DFT results

Q: What does PBEsol+D3(BJ) give for a neutral zinc vacancy (site 3 of 3) in Zn$_3$Mg$_2$Se$_3$Te$_2$ (Cm) (30-atom host supercell) (remark: doubtful)?
A: The total magnetic moment per cell is 0.478 μ_B and the maximum atom-resolved spin moment is 0.133 μ_B.

Q: What does PET-OMAD-S (machine-learned potential) give for a neutral rhodium vacancy (next to 12 Rh) in Rh$_7$Mo (Fm$\bar{3}$m) (32-site supercell, μ_Rh at the Rh-rich limit)?
A: The formation energy is 1.92 eV.

Task: estimate the vdW-DF2 result for the ZrMnSrN$_3$(110) surface (P2$_1$/m) (thickness t = 9.0 Å).
Answer: magnetic moment per atom 0.17 Bohr magnetons per atom

Task: estimate the r2SCAN+rVV10 result for the (11-20) surface of CsPbTlBr6 (P312) (15.1 Å film).
Answer: IP 6.92 eV

Task: estimate the GAM result for Cu2Al2SeTe3 (C2) (remark: doubtful).
Answer: low-frequency dielectric constant 11.8

Task: estimate the DFT-PBEsol result for germanium replacing gallium (site 3 of 3) in Ga$_3$Sr$_2$ (C2/c) (1 out of 18).
Answer: substitutional energy -0.57 eV

Q: What does vdW-DF-cx give for K substituting for Ca in CaAgAsO4 (I-4) (1 in 4) (remark: doubtful: it includes the strain energy of another functional's geometry)?
A: The substitutional energy is 3.21 eV.

Task: estimate the SG4 result for lead replacing aluminum in Al$_4$RhIr$_3$ (I4/mmm) (1 out of 16) (remark: doubtful: it includes the strain energy of another functional's geometry).
Answer: substitutional energy 4.35 eV

Task: estimate the DFT-PBEsol result for Al$_3$Cu$_3$Ag (R3m) (remark: without LO-TO splitting).
Answer: top zone-centre optical mode 312 1/cm

Q: What does DFT (LDA) give for a neutral Ga vacancy in La3GaO (P4/mmm) (25-atom cell, from the pure elements) (remark: doubtful: it includes the strain energy of another functional's geometry)?
A: The formation energy is 1.37 eV.

Task: estimate the r2SCAN+SOC result for the MoUC$_2$(001) surface (Pnma) (thickness t = 16.5 Å) (remark: doubtful: it includes the strain energy of another functional's geometry).
Answer: surface energy σ 3.09 J/m^2

Task: estimate the DFT (r2SCAN) result for iodine replacing selenium in SnY$_5$Se$_4$ (I4/m) (1 out of 12).
Answer: near-Fermi-level density of states (DOS, window half-width ≈ 0.4 eV) 0.422 states/eV per atom

Task: estimate the DFT (r2SCAN) result for TiHf$_2$Se$_4$Te$_2$ (C2/m) (remark: doubtful).
Answer: near-Fermi-level density of states (DOS, window half-width ≈ 0.4 eV) 0.273 states/eV per atom

Task: estimate the BLYP result for titanium replacing zirconium in Ni$_3$ZrGe$_2$ (P6$_3$/mmc) (1 out of 6) (remark: doubtful: it includes the strain energy of another functional's geometry).
Answer: substitutional energy 0.83 eV

Q: What does DFT (r2SCAN) give for TiW$_2$SiC$_4$ (P3m1) (remark: doubtful: the average over energy may be far from the value at the Fermi level itself, and can even change the other way)?
A: The near-Fermi-level density of states (DOS, window half-width ≈ 0.4 eV) is 0.399 states/eV per atom.

Q: What does DFT (r2SCAN) give for nitrogen replacing carbon (site 4 of 8) in TiSi$_7$C$_8$ (P3m1) (N doping level: 12.5%)?
A: The lattice parameter a is 3.093 Å, the lattice parameter c is 20.39 Å, the ⟨d$_{NN}$⟩ (dopant site, 4-fold coordination) is 1.885 Å and the ΔV$_{atom}$/V$_{atom}$ is -0.963 %.

Q: What does hybrid DFT (HSE06) give for the Ti$_2$HfMg$_3$N$_6$(010) surface (C2/m) (thickness t = 4.6 Å)?
A: The calculated min. direct gap is 1.249 eV.

Q: What does SevenNet-0 (machine-learned potential) give for copper replacing nickel in NiCa$_4$ (R$\bar{3}$m) (1 out of 7)?
A: The substitutional energy is 0.20 eV.

Task: estimate the DD-r2SCANH result for Cd$_4$SeTe$_3$ (Pc).
Answer: calculated largest spacing between adjacent energy levels near the Fermi level 1.745 eV and calculated HOMO-LUMO energy gap ΔE$_{HL}$ 1.745 eV

Q: What does hybrid DFT (HSE06) give for the PbClBr(110) surface (Pnma) (thickness t = 3.9 Å)?
A: The calculated min. direct gap is 4.221 eV.

Task: estimate the TASK result for yttrium replacing magnesium in chalcopyrite MgSiAs$_2$ (1 out of 16) (remark: doubtful: the moment doesn't fit the electron count, so bands are partly filled on this k-mesh).
Answer: total magnetic moment per cell 0.750 μ_B and maximum atom-resolved spin moment 0.209 μ_B

Task: estimate the DFT-PBEsol result for the Fe(0001) surface (R$\bar{3}$m) (thickness t = 13.5 Å).
Answer: near-Fermi-level density of states (DOS, window half-width ≈ 0.2 eV) 1.383 states/eV per atom

Q: What does vdW-DF2 give for sulfur replacing nitrogen (next to 2 Ge) in ZnY$_2$GeN$_4$ (Pm) (1 out of 16)?
A: The calculated largest spacing between adjacent energy levels near the Fermi level is 0.611 eV and the calculated HOMO-LUMO energy gap ΔE$_{HL}$ is 0.000 eV.

Q: What does hybrid DFT (HSE06) give for the (11-20) surface of CsLuTe2 (R-3m) (8.8 Å film)?
A: The calculated bandgap is 2.52 eV.

Task: estimate the DFT-PBEsol result for VCoO$_4$ (Cmcm).
Answer: lattice parameter a 5.403 Å, length of lattice vector b 8.136 Å and lattice parameter c 5.746 Å

Q: What does DFT (r2SCAN) give for the Fe$_5$Ge(11$\bar{2}$0) surface (P$\bar{3}$m1) (thickness t = 8.0 Å)?
A: The near-Fermi-level density of states (DOS, window half-width ≈ 0.2 eV) is 0.552 states/eV per atom, the spin polarization P close to the Fermi level is -39.36 % and the maximum atom-resolved spin moment is 2.970 μ_B.

Task: estimate the PET-OMat-S (machine-learned potential) result for Co$_4$NbTi$_5$ (P4/mmm).
Answer: cell volume per atom 14.1 Å3/atom

Task: estimate the HSEsol result for Ag$_2$SrGeS$_4$ (I222).
Answer: strong-absorption onset (α = 10 μm⁻¹) 3.275 eV, reflectance R at λ = 589 nm 20.05 %, refractive index at 589 nm 2.622, optical constant k at λ = 589 nm 0.010, refractive index at 193 nm 2.511 and optical constant k at λ = 193 nm 1.536

Q: What does BEEF-vdW give for lithium replacing silver in Ga$_4$Zn$_7$Ag (P$\bar{3}$m1) (1 out of 4)?
A: The near-Fermi-level density of states (DOS, window half-width ≈ 0.4 eV) is 0.277 states/eV per atom.

Task: estimate the DFT (r2SCAN) result for neutral strontium on the indium site in InZnSr$_6$ (C2/m) (supercell size: 32 atoms, reference: pure elements).
Answer: formation energy 2.21 eV

Task: estimate the DFT-PBEsol result for the Al$_2$O$_3$(100) surface (Cmc2$_1$) (thickness t = 14.6 Å).
Answer: surface energy σ 1.73 J/m^2
Experimentally, Al2O3 (phase not stated) has a mean surface energy of 0.9 J/m².

Task: estimate the DFT (r2SCAN) result for the (101) surface of Ba3Sr4 (I4/mmm) (14.2 Å film).
Answer: near-Fermi-level density of states (DOS, window half-width ≈ 0.2 eV) 1.467 states/eV per atom